Computed values

[PBEsol+SOC] cubic CrIrGa2 (space group Fm-3m, #225): electronic DOS in a window of about ±0.2 eV centered on the Fermi energy = 0.466 states/eV per atom, largest atomic spin magnetic moment = 2.792 Bohr magnetons, largest absolute orbital contribution to an atom's magnetic moment = 0.034 Bohr magnetons
[GGA-PBEsol] monoclinic Mg3YScCo2 (space group C2/m, #12): calculated energy gap = 0.00 eV
[r²SCAN] trigonal Ta3Nb4CN6 (space group P3m1, #156), As-for-N substitution (site 1 of 6), 4.17% As: lattice parameter a = 2.981 Å, c lattice constant = 20.30 Å, average distance from the impurity site to the 6 nearest atoms = 2.384 Å, change in average atomic volume = 2.268 %
[GGA-PBEsol] Ti4Pd3Pt (space group Fmm2): V/N = 15.1 Å³ per atom
[GGA-PBEsol] orthorhombic ZrCuSi (space group Pnma, #62): electronic DOS in a window of about ±0.4 eV centered on the Fermi energy = 0.444 states/eV per atom
[Stillinger-Weber (force field)] monoclinic ZnCd5Se3Te3 (space group Pm, #6): V/N = 29.8 Å³ per atom
[GGA-PBEsol] BaAuIn2Si (space group I4mm): bulk modulus = 62 GPa
[r²SCAN+rVV10] monoclinic ZrNbNiP (space group P2_1/m, #11), (0 1 0) slab, 7.1 Å film: electronic DOS in a window of about ±0.2 eV centered on the Fermi energy = 0.921 states/eV per atom